First-principles data

We ran DD-PBE0 on HSE06 geometries on the Os_{Zr} defect in m-ZrO2 (charge -3, spin 1/2, about C1 symmetry, nucleus: Zr with 7 O at 2.10 to 2.25 Å, 2.9 Å from the atom with the most spin) (remark: hardly checked against measurements for such a metal; this charge is never the stable one; the isotropic part lacks core polarization) and found that its axial ⁹¹Zr hyperfine coupling b (A∥ = a + 2b) is 1.26 MHz.